According to r2SCAN+U, Pu(TeO3)2 [P21/c] has a 6d-projected electron count per Pu site in the occupied bands of 1.4, a Pu 6d-band center vs. VBM (occupied states) of -3.65 eV, a 5f-projected electron count per Pu site in the occupied bands of 4.7, a Pu 5f-band center vs. VBM (occupied states) of -1.58 eV, a 5s-projected electron count per Te site in the occupied bands of 1.3 and a Te 5s-band center vs. VBM (occupied states) of -8.11 eV.
At the r²SCAN level, SrMgSn [#62] shows a Sr 4d projected DOS at the Fermi level (states/eV per Sr atom) of 0.024, a Sn 5s projected DOS at the Fermi level (states/eV per Sn atom) of 0.001 and a Sn 5p projected DOS at the Fermi level (states/eV per Sn atom) of 0.018.
At the r²SCAN level, MnPaSeS$_{2}$ [#11] shows a hole effective mass along b of 1.9 m_e, an effective hole mass along the crystallographic c axis of 2.1 m_e and an effective mass of holes normal to the (100) plane of 37 m_e.
According to r²SCAN, Mg$_{3}$Pd$_{12}$Sb [#123] has a formation energy per atom of -0.45 eV/atom.
At the r²SCAN level, V5Mo2Al [I4/mmm] shows a size of the Al NMR quadrupolar coupling C$_{Q}$ of 0.237 MHz and a frequency of the uppermost Al NQR line of 0.071 MHz.
According to r²SCAN, the 119Sn Mössbauer spectrum of Sr2Au4Al3Sn [P-4m2] has an isomeric shift of Sn referred to CaSnO$_{3}$ or SnO$_{2}$ of 1.82 mm/s, a Sn Mössbauer ΔE$_{Q}$ of 0.67 mm/s, a Sn-site V$_{zz}$ of -8.04 ×10²¹ V/m² and a (V$_{xx}$ − V$_{yy}$)/V$_{zz}$ at the Sn site of 0.00.
At the r²SCAN level, BaPbP$_{2}$O$_{7}$ [#62] shows a formation energy per atom of -2.58 eV/atom.
At the HSE level, Li$_{2}$FeWO$_{6}$ [#1] shows a largest magnitude of the magnetisation integrated over one Fe-centred atomic sphere of 3.31 Bohr magnetons and a largest magnitude of the magnetisation integrated over one O-centred atomic sphere of 0.16 Bohr magnetons.